Simulation summary

Crystal & Functional & Remark & Result \\
\hline
Al(N(CH3)2)(C2H5)(ad) dissociation to Al(C2H5)(ad) + N(CH3)2(ad) over Al3Ti(110) (Al termination) & optB88-vdW//rev-vdW-DF2 & the same calculation in rev-vdW-DF2 missed its lab check & activation barrier from the adsorbed reactant 0.79 eV \\
surface reaction CNH2_ads → CNH_ads + H_ads on single-crystal Ru(10-11) & rev-vdW-DF2 & this method missed its lab check & activation barrier from the adsorbed reactant 1.21 eV \\
cleavage of cyclo[CH(SiCl3)CHCHCHCH]* to C5H5* and SiCl3* over Si-terminated RhSi(011) (MnP-type cell with b < a < c) & RPBE//rev-vdW-DF2 & - & activation barrier from the adsorbed reactant 1.75 eV; energy of the transition state relative to the gas-phase reactant 1.27 eV \\
elementary step SiN(CH3)2* → N(CH3)2* + Si* on the Si-terminated (111) surface of CoSi2 & r²SCAN+rVV10//rev-vdW-DF2 & the same calculation in rev-vdW-DF2 missed its lab check; the saddle has no imaginary mode on a rigid slab & activation barrier from the adsorbed reactant 0.68 eV \\
scission of surface-bound SiF2CH3 into surface-bound CH3 and SiF2 on W(110) & r²SCAN+rVV10//rev-vdW-DF2 & the same calculation in rev-vdW-DF2 missed its lab check & activation barrier from the adsorbed reactant 0.58 eV \\
surface reaction Ti(CH3)2(a) → Ti(CH2)(CH3)(a) + H(a) on the Si termination of TiSi(210) (unit cell axes b < c < a) & RPBE//rev-vdW-DF2 & - & activation barrier from the adsorbed reactant 1.13 eV \\
the reaction Ti(NH)Br3* → TiNBr3* + H* on N/Ti-terminated TiN(100) & rev-vdW-DF2 & this method missed its lab check & activation barrier from the adsorbed reactant 1.54 eV \\
surface reaction BH2F_ads → BH2_ads + F_ads on single-crystal Mo(111) & rev-vdW-DF2 & this method missed its lab check & activation barrier from the adsorbed reactant 0.09 eV; energy of the transition state relative to the gas-phase reactant -1.87 eV \\